- orthorhombic Ag3PS4 in Pmn2_1, #31, I_S center (site 2 of 3), site fraction 1/16: r2SCAN cell length a 7.675 Å, lattice constant b 6.833 Å, lattice parameter c 6.724 Å, average nearest-neighbor distance at the doped site 2.829 Å, per-atom volume change ΔV/V_0 2.628 %
- trigonal Mo2C in P-31m, #162: PBEsol cell length a 5.183 Å, lattice parameter c 4.729 Å
- rhombohedral Ga3Al4N7 in R-3m, #166, Zn_Al center (site 2 of 2), 6.25% Zn doping: r2SCAN cell length a 2.917 Å, lattice parameter c 50.07 Å, ⟨d_NN⟩ (dopant site, 6-fold coordination) 2.114 Å, per-atom volume change ΔV/V_0 0.668 %
- hexagonal Nb3Te4 in P6_3/m, #176, Mn_Nb center, site fraction 1/18: r2SCAN cell length a 10.81 Å, lattice parameter c 3.691 Å, ⟨d_NN⟩ (dopant site, 8-fold coordination) 2.942 Å, per-atom volume change ΔV/V_0 0.628 %